Calculated properties

formula & system & functional & remark & result \\
\hline
am-Ga$_{2}$O$_{3}$ & Ga atom (neighbours O at 1.86, 1.88, 1.95 and 2.17 Å; H at 1.67 Å; nearest metal Ga at 2.94 Å; 1.67 Å from the defect) at an O vacancy holding one H (charge -1; as H on metal; the missing O was bonded to 3 Ga; nearest metals Ga at 1.9 Å, Ga at 2.0 Å, Ga at 2.2 Å, Ga at 3.0 Å and Ga at 3.2 Å) & LAK ΔSCF on r2SCAN geometries & not checked against measurements; a learned potential made the glass; metals trap two of the electrons; without the cell's charged background, about 0.2 eV higher per unit of positive charge & ΔE$_{B}$(Ga 2p) with respect to the pristine-film Ga average -0.33 eV \\
the gas-phase ligand exchange Ir(EtCp)(cod) + AlCl3 → Ir(cod)Cl + Al(EtCp)Cl2 & cod: 1,5-cyclooctadiene & PBE0-D3(BJ) on a saddle from the learned potential OrbMol-v2 & not checked against measurements; DFT didn't confirm this saddle & TS electronic energy relative to the isolated reactants (singlet surface, step 1 of 2) 6.1 kJ mol⁻¹ \\
In$_{2}$O$_{3}$ in non-crystalline form & reaction In-O + NH3 → In-NH2 + H-O of one molecule with one In-O bond, lowest found in a search over such bonds & r2SCAN+rVV10 & this method missed its lab check on reaction energies; a learned potential made the glass; the search is unsure in glasses with a metal & energy of reaction from the separated gas molecule and glass, negative when energetically favored 0.11 eV \\
non-crystalline Ga-Zn oxide of metal composition Ga:Zn = 5:1 & O atom (neighbours Ga at 1.91 Å (which has 4 O), Zn at 2.03 Å (4 O), Ga at 2.13 Å (5 O), Ga at 2.21 Å (5 O); 3.1 Å from the defect) at an O vacancy (charge +2; the missing O was bonded to 2 Ga and 1 Zn; nearest metals Zn at 2.2 Å, Ga at 2.4 Å, Ga at 2.9 Å, Zn at 3.3 Å and Ga at 3.3 Å) & HSE06 on r2SCAN geometries & such values missed their lab check; a learned potential made the glass; includes a lasting rearrangement of the glass; the sign means little, as η is near 1 & C_Q (e²qQ/h) of ¹⁷O 2.63 MHz; quadrupolar asymmetry parameter η$_{Q}$ 0.95 \\